Simulation summary

[r2SCAN ΔSCF on HSE06 geometries] Si3N4/Al0.25Ga0.75N system (polar Al0.25Ga0.75N orientations), Ga atom (bonded to 3 N at 1.99 to 2.03 Å and 1 Si at 2.53 Å; 0.0 Å from the defect's centre; 0.5 Å into the Al0.25Ga0.75N from the interface at the metal face (0001) of Al0.25Ga0.75N) at a Ga dangling bond (backed by three N) (charge -1; 0.5 Å into the Al0.25Ga0.75N from the interface at the metal face (0001) of Al0.25Ga0.75N) in a stack (remark: atoms' shifts narrowly missed their lab check; one small model of the interface; the defect has rebonded away from its first site): change in the same atom's Ga 2p binding energy on introducing the defect = -0.44 eV